compound, symmetry, case, theory, remark, magnetic moment per atom [μB per atom]
CrPdP, P-62m, "(10-10) surface, 16.4 Å film", HSE06 hybrid DFT, -, 1.08
RbMnP, "P4/nmm, #129", "(101) surface plane, 14.5 Å thick", r2SCAN meta-GGA, doubtful, 0.83
Fe3CuSb4Te4, "Pm, #6", -, GGA-PBEsol, not the ground state, 0.58
MnFe5Co2, Cmm2, "(010) surface, 5.9 Å film", r2SCAN meta-GGA, doubtful: the cell isn't fully relaxed, 2.37
Ca4FeO5, I4/m, "(100) surface, 3.7 Å film", HSE06 hybrid DFT, -, 0.40
IrNi5, "P-62m, #189", -, HSE03, -, 0.82
CoPt3, "R-3m, #166", "(11-20) surface plane, 6.8 Å thick", HSE06 hybrid DFT, -, 0.85
MgVN2, R-3m, "(10-10) surface, 6.7 Å film", HSE06 hybrid DFT, -, 0.25
NiCo3B2, "Fmm2, #42", -, GGA-PBEsol, -, 0.39
FeCo2Ga4, "I4/mmm, #139", -, GGA-PBEsol, -, 0.04
TaMn2B4, Immm, "(010) surface, 7.8 Å film", HSE06 hybrid DFT, -, 0.82
FeMoO4Cl, P4/nmm, -, HSE06 hybrid DFT, not the ground state, 0.71